Computed values

| Compound | Symmetry | System | Theory | Remark | Result |
|---|---|---|---|---|---|
| CsSrSb | P4/nmm | - | r²SCAN | - | single-crystal elastic constant C33 26.03 GPa; single-crystal elastic constant C44 4.16 GPa; isotropic Poisson ratio (VRH) 0.302; aggregate compressional wave velocity V_P 2.574 km/s; shear sound speed (polycrystalline) 1.371 km/s; Debye temperature from elastic constants 125.2 K |
| orthorhombic LaO3 | #63 | (001) face, 6.2 Å film | HSE | - | theoretical energy band gap 0.00 eV |
| monoclinic CoCuF6 | #12 | substitutional Cd impurity at the Cu site (Cd(Cu)), 1 in 4 | rVV10 | doubtful | substitutional energy -1.83 eV |
| tetragonal YSc2Al | #99 | substitutional Pb impurity at the Al site (Pb(Al)), 1 in 8 | r²SCAN | - | substitutional energy -0.05 eV |
| Sb2SSe2 | R3m | sheet, 1 layer | r2SCAN+D3(BJ) | - | enthalpy of formation -0.22 eV/atom |
| Sr4RhAg | - | (010) thin film, about 14 Å thick (on the ordered crystal's own axes), with La for the outermost Sr | BEEF-vdW | - | D(E) averaged from about 0.2 eV below to about 0.2 eV above E_F 0.888 states/eV per atom |
| tetragonal Pd9CuBi2 | #123 | neutral Bi vacancy defect (Vac(Bi)), 24-atom cell, from the pure elements | r2SCAN+SOC | doubtful: it includes the strain energy of another functional's geometry | defect formation enthalpy ΔH_f 2.41 eV |
| Hf7ZrC3N5 | P3m1 | - | HISS | - | D(E) averaged from about 0.4 eV below to about 0.4 eV above E_F 0.201 states/eV per atom |